Computed values

Formula  Space group  Theory  Volume [Å³ per atom]
Ir₂AlInO₈  P-1  PET-OMat-S (machine-learned potential)  11.1